DFT results

When a nanosheet of monoclinic Sb2OSSe (C2/m, No. 12) (2 layers) is calculated with r2SCAN+D3(BJ), the cleavage energy is 0.4 J/m².